Calculations on 3C-SiC (F-43m) with Te on 3.7% of the Si sites (1.8×10²¹ cm⁻³) (periodic array of neutral dopants, at the undoped r2SCAN lattice, site symmetry -43m, no spin-orbit coupling) with r2SCAN (remark: not checked against measurements; another form is close in energy, and other methods may prefer it; the Fermi level is uncertain) yield a Fermi level position above the CBM of 1.019 eV.